Computed values

Within PBE0-D3(BJ)//ωB97X-D3(BJ), gaseous NbI2 (name: niobium diiodide) (remark: the doublet is spin-contaminated, so the true gap may differ much) is found to have an electronic energy of the doublet relative to the quartet of 0.59 eV.